{"compound": "rutile GeO2", "space_group": "P42/mnm", "system": "vacancy of Ge, charge -3, spin 1/2, about C1 symmetry, nucleus: Ge with 6 O at 1.86 to 1.92 Å, 1.92 Å from the atom with the most spin", "method": "hybrid DFT (HSE06)", "⁷³Ge quadrupolar coupling constant [MHz]": 13.9, "electric field gradient asymmetry parameter": 0.40, "atomic spin population (Voronoi partitioning) [electrons]": -0.008, "site-projected net spin of s character (PAW sphere) [electrons]": -0.004, "p-projected spin magnetization within the atom's PAW sphere [electrons]": -0.008, "integrated d spin density inside the atomic PAW sphere [electrons]": -0.001}
{"compound": "H2S on clean β-Mo2N(001)", "system": "coverage 0.69 per nm², intact", "method": "vdW-DF2", "remark": "the same calculation in r2SCAN+rVV10 missed its lab check; the surface is metastable, as it has a lower form; at best metastable, as a reacted form is lower in r2SCAN+rVV10; a bond of the surface opens", "Ead (negative values indicate attraction to the surface) [eV]": -0.90}
{"compound": "hydroxylated monoclinic HfO2(-111) slab carrying 2.3 bridging and 2.3 terminal OH groups per square nanometer", "system": "band of the symmetric Hf-O stretch of OH bonded to two Hf (mixed with the symmetric Hf-O stretch of O bonded to two Hf; skeletal bend at Hf bonded to two Cl and three O; one mode per cell) at the reacting site before the step (O)2HfCl2* + H2O → (O)2HfCl(OH)* + HCl (earlier: HfCl4 binds at O-H and loses Cl as HCl, then the grafted group loses Cl as HCl to another O-H), 1.3 nm² cell", "method": "rev-vdW-DF2", "remark": "such values missed their lab check in r2SCAN+rVV10; less sure, as it couples to atoms that were held", "harmonic vibrational wavenumber ν̃ [cm^-1]": 462}
{"compound": "amorphous Ga-Zn-O with Ga:Zn = 1:1", "system": "O atom (bonded to 1 Ga and 2 Zn; 3.70 Å from the defect) at interstitial H (charge -1; as H on metal; nearest metals Zn at 1.7 Å, Zn at 1.8 Å, Ga at 2.5 Å, Zn at 3.1 Å and Ga at 3.3 Å)", "method": "HSE06 on r²SCAN geometries", "remark": "such values missed their lab check; a learned potential made the glass; usually not the lowest form at this charge", "C_Q (e²qQ/h) of ¹⁷O [MHz]": 3.88}
{"compound": "fluorite-type zirconium dihydride", "system": "r2SCAN structure", "method": "LAK + Boltzmann transport with a constant relaxation time", "remark": "the same calculation in r2SCAN missed its lab check on Hall coefficients for a constant mean free path; the lattice has imaginary phonons at 295 K in one or more functionals", "ordinary RH at 295 K (low-field limit, negative if electron-like) [×10⁻¹⁰ m³/C]": -0.982}
{"compound": "CH3CH2OH(a) → CH3CHOH(a) + H(a) on the Mo(110) surface with a preadsorbed bromine density of 5.3 atoms/nm²", "system": "1.12 nm² cell", "method": "harmonic transition-state theory on r²SCAN+rVV10//rev-vdW-DF2", "remark": "the same calculation in rev-vdW-DF2 missed its lab check on clean surfaces' barriers; the layer rearranges into a higher form than its reference, and a lower one may exist; the barrier may be too high, as the path starts above the reactants' lowest state", "200 °C forward rate constant, log10(k/s⁻¹)": 2.9, "300 °C forward rate constant, log10(k/s⁻¹)": 4.4, "400 °C forward rate constant, log10(k/s⁻¹)": 5.5, "log₁₀(k_−1/s⁻¹), reverse step, per site with θ = 1 for each reacting adsorbate, T = 300 °C": 5.0}
{"compound": "rutile titanium dioxide", "system": "N interstitial", "method": "DD-RSH-CAM", "remark": "a lower state may be missing; a further charge may be stable; this method missed its lab check", "maximum stable charge state, q_max [e]": 3, "lowest stable charge state q [e]": -3}
{"compound": "methylated a-SiO2 representing SiOCH, with surface densities of 2.8 nm⁻² for Si-CH3 and 1.4 nm⁻² for OH", "system": "reaction O-H* + AlCl3 → O-AlCl2* + HCl at a full inhibitor layer of (dimethylamino)trimethylsilane (bound by SiMe3(NMe2) + H* → SiC3H9* + C2H7N; 0.7 per nm²), 1.45 nm² cell, gas at 10 Pa", "method": "transition-state theory on r²SCAN+rVV10", "remark": "not checked against measurements; from a constrained structure, not a true saddle; one patch of a glass that a learned potential made; the slab may have a lower form; with estimated vibrations", "log10 of the forward prefactor in s⁻¹ at 250 °C, with the adsorbed state as the initial state": 13.8, "log10 of the first-order rate constant for reaction of the adsorbed species, in s⁻¹, at 250 °C": -3.1}
{"compound": "amorphous In-Zn-O with In:Zn = 1:3", "system": "O atom (neighbours Zn at 1.96 Å (which has 4 O), In at 2.18 Å (6 O), In at 2.26 Å (6 O), In at 2.38 Å (6 O); 3.27 Å from the defect) at an O vacancy (charge 0; the missing O was bonded to 1 In and 3 Zn; nearest metals Zn at 1.8 Å, Zn at 1.8 Å, Zn at 1.8 Å, In at 2.2 Å and Zn at 3.1 Å)", "method": "LAK ΔSCF on r²SCAN geometries", "remark": "not checked against measurements; a learned potential made the glass; includes a lasting rearrangement of the glass", "oxygen 1s core-level binding energy minus its mean value in the film without defects [eV]": -0.53}
{"compound": "Si (silicon)", "system": "Sn substitutional neighboring a H interstitial, charge +1, Cs symmetry", "method": "PBEsol at r²SCAN's lattice", "H–Si bond length at the defect (64-site supercell, single k-point) [Å]": 1.555}
{"compound": "InGaZnO4 (IGZO)", "space_group": "P2/m", "system": "W dopant on an In site neighboring a Zn monovacancy, with its cations ordered, in its lowest form at each charge", "method": "hybrid DFT (HSE06)", "remark": "the supercell may bias an open shell's anisotropy; not checked against measurements", "strain derivative of the defect formation energy, dE_f/dε, for biaxial tension in the (001) plane, q = +2, EF at the VBM [meV/%]": 208, "strain derivative of the defect formation energy under uniaxial tension along [100], charge state +2, Fermi level at the VBM [meV/%]": 5}
{"compound": "CsCl-type YAg", "method": "DFT (PBEsol)", "cell parameter a [Å]": 3.583, "observed": "a = 3.62 Å (CsCl type, 298 K)"}